ordered In₀.₇₅Ga₀.₂₅AlO₃ (#146), at 5 GPa | PBEsol | mean electron mass: 0.31 electron masses